Simulation summary

Crystal & System & Theory & Remark & dNN(Ag–N) at q = +1 [Å] & dNN(Ag–N) at q = -1 [Å] & dNN(Ag–N) at q = -3 [Å] \\
\hline
cubic boron nitride & point defect Ag_{i} & HSE06 & the guest may have taken a host atom's site & 1.93 & 1.91 & 1.91 \\